Computed values

Formula	Space group	Case	Functional	Remark	Result
a free-standing (101) film of 6 cation layers cut from tetragonal (P42/nmc) ZrO2	-	indexed on a 3.6 × 3.6 × 5.2 Å cell, bare, doped with 1 Be for Zr and 1 O vacancy per 45 Å² cell, dopants in the second cation layer	r2SCAN+rVV10	not checked against measurements; the doped film is only metastable; the k-mesh can miss a band edge	IE (dopant-side face) 6.24 eV; ionisation potential of the surface furthest from the dopants 7.15 eV; electron affinity Eea of the film face nearer the dopant atoms 2.00 eV; EEA at the face opposite the dopant side 2.92 eV; computed Eg (counting any surface states) 4.24 eV
Fe_Ti–V_O defect dipole at a (110) 180° ferroelectric domain wall in tetragonal PbTiO3	-	a and b fixed to SrTiO3, charge state +1, defect sites at (0.5, 0.5, 0.5) and (0.5, 0.5, 0) in the non-polar parent cell, 91 Å² of wall per defect	HSE06 on r2SCAN+rVV10 geometries	not checked against measurements; uncorrected for its images' field, which can attract the wall	defect energy offset between the two domains, magnitude 0.357 eV
AuAl2	Fm-3m	interstitial Ar, most stable site, Ar next to 8 Al and 6 Au	r²SCAN	-	shortest argon-aluminum distance 2.77 Å; shortest argon-gold distance 3.07 Å; separation of the argon atom from the closest ideal Ar-neighboring aluminum lattice site 2.60 Å
Ag3 Sn1	Pmmn, orthorhombic	D0a, b < c < a, uniaxial tension along [100], other stresses relaxed	r²SCAN	-	ε_trans along [010] at ε_axial = +1% -0.3 %; ε_trans along [010] at ε_axial = +2.5% -0.7 %; ε_trans along [010] at ε_axial = +5% -1.3 %; ε_trans along [010] at ε_axial = +7.5% -1.7 %; ε_trans along [010] at ε_axial = +8.8% -2.1 %; ε_trans along [010] at ε_axial = +9.3% -2.2 %
TaSi2	P6222	dissolved Rh, rich limits set by the pure elements or spontaneous vacancies, ignoring other compounds	PBEsol on r2SCAN geometries	the same calculation in r2SCAN missed its lab check	Ta-rich equilibrium activation enthalpy of diffusion via V_Si, with its most stable site as the zero of energy 2.14 eV; equilibrium activation energy for diffusion by the Si vacancy mechanism, relative to its most stable site (Si-rich limit) 4.67 eV
Si–Ge bond cleavage in Si(GeH3)(OH)2-GeH3 (a cluster model of SiGe) by HF in aqueous solution	-	1 M etchant, 4 more waters treated explicitly, associative channel	ωB97M-V/SMD//B3LYP-D4	this method missed its lab check; ωB97M-V's barriers for Ge and SiGe are far above those from measured etch rates	gas-phase electronic term ΔE‡_gas of the Gibbs energy of activation at 25 °C -8.5 kJ mol⁻¹; solvation part of ΔG_act (continuum model, T = 25 °C) -7.6 kJ mol⁻¹; zero-point energy contribution to the Gibbs free energy of activation at 25 °C 8.6 kJ mol⁻¹; thermal enthalpy term in the activation free energy at 25 °C -3.9 kJ mol⁻¹; −TΔS‡ at 25 °C 64.3 kJ mol⁻¹
OH/H-terminated Si0.5Ge0.5(100) (OH on Si and H on Ge of each dimer, alternating sides along the row)	-	surface O atom (bonded to Si, and to In of the adsorbate; level with the adsorbate-free surface's top heavy atom) beside the adsorbed product of the step O-H* + InMe3 → O-InMe2* + CH4, at a coverage of 0.82/nm²	r2SCAN+rVV10	one random arrangement of the alloy; the product may have lower forms	r(O-Si) 1.60 Å; O(surface)-In(adsorbate) bond distance 2.08 Å
m-HfO2	-	complex formed by In replacing Hf and Nb replacing Hf (In(Hf)–Nb(Hf)), minimum-energy configuration at every charge state	DD-r2SCAN	its two charges lie on unlike sites or axes; not checked against measurements	acceptor level (0/-) above Ev 4.40 eV; shift per unit pressure of the (0/-1) defect level measured from the valence band edge, ET − EV 23 meV/GPa; pressure coefficient of EC − ε(0/-1) -16 meV/GPa
wurtzite AlN	P63mc	Li on Al's site next to S on N's site, charge +1, spin 1, about Cs symmetry, nucleus: S with 3 Al at 2.22 to 2.25 Å and 1 Li at 2.27 Å, part of the defect, 3.03 Å from the atom with the most spin	DD-PBE0 on HSE06 geometries	the isotropic part lacks core polarization	isotropic ³³S hyperfine constant 26.1 MHz; dipolar part T of the ³³S hyperfine tensor (A∥ = A_iso + 2T) 4.64 MHz
added sulfur atom in amorphous Ti35Si22N43	-	average over simulation cells, zero-point energy not included	PBEsol on rescaled r2SCAN geometries	not checked against measurements; the glass itself settled at a saddle, which makes this unsure; for H in metallic glasses such barriers are mostly above the measured ones; a learned potential made the glass	Ea per atom for permeation from triplet S2(g) 0.90 eV
polar orthorhombic (Pca21) Hf0.5Zr0.5O2 with Sc on 12.5% of the cation sites and compensating vacancies on 3.12% of the O sites	-	on a (001) polar-phase template at 0% epitaxial strain, in its own energetically favored orientation, one Hf14Zr14Sc4O62 quasirandom configuration	HSE06 on r2SCAN+rVV10 geometries	not checked against measurements	computed Eg (counting any defect levels) 5.23 eV
Mo((CH3)3CN)2(N(CH3)2)2* dissociating to Mo((CH3)3CN)(N(CH3)2)2* + (CH3)3CN* on Mo(321) with θ(H) = 7.8 nm⁻²	-	simulation cell of 1.67 nm² in the surface plane	optB88-vdW//rev-vdW-DF2	the same calculation in rev-vdW-DF2 missed its lab check on clean surfaces' barriers; the clean surface's value is doubtful	TS energy shift, covered minus clean surface, gas-referenced 0.51 eV
Ga1 In1 O4 Zn1	R3m, rhombohedral	Sr replacing Zn (Sr(Zn)), ordered host, 1×10²⁰ defects per cm³ in charge state 0	HSE06 (partly with r2SCAN force constants) + T-matrix and Boltzmann transport	the same calculation in r2SCAN missed its lab check; the real, disordered material conducts heat much less well	in-plane (⊥ c) lattice thermal conductivity at 300 K 19.0 W/(m K); lattice thermal conductivity along the c axis at 300 K 12.4 W/(m K)
Ru	P6_3/mmc, hexagonal	Al-P pair (Al on Ru's site and P on Ru's site), supercell, N_sites = 96	PBEsol on rescaled r2SCAN geometries	not checked against measurements; the interaction reaches far, so further shells and periodic images may matter; only an order of magnitude, with no vibrational entropy	log10 of the equilibrium association constant K = [XY]/([X][Y]) in dilute solution at 100 °C (pair and free-solute concentrations per host atom) 2.9; log10 of the equilibrium association constant K = [XY]/([X][Y]) in dilute solution at 400 °C (pair and free-solute concentrations per host atom) 2.2
zero-bias junction of FE ZrO2(001) (Pca2_1) with Ti-terminated TiN(111) on both sides	-	8 cation planes thick, rock-salt TiN strained to fit the film, abrupt single-domain model, polarization counted from cubic fluorite, with 1/2 H added for each outermost cation at its top interface, at the top electrode	TASK on r2SCAN+rVV10 geometries	the same calculation in r2SCAN+rVV10 missed its lab check; a band edge is near the Fermi level in r2SCAN+rVV10, so carriers may spill into the film; electrons in the film probably pin an interface's barrier; includes any change in the interface's bonding	change in electron barrier height on polarisation reversal (pointing away from the electrode minus towards it) 0.00 eV
diffusion of the pair of substitutional S and a vacancy on Sc sites along the Σ5 (310)[001] symmetric tilt grain boundary in L12 Al3Sc	-	-	RPBE	not checked against measurements	defect segregation energy, E_seg, from the Al3Sc bulk to the boundary (negative for attraction) -1.55 eV